crystal, space group, method, G [GPa], tensile modulus [GPa]
Ni₃Cu₄Zn, No. 12, r2SCAN meta-GGA, 67, 180